DFT results

Rb2(AsF6)F2 (C2/m)
functional: r2SCAN meta-GGA
calculated lowest direct bandgap: 2.42 eV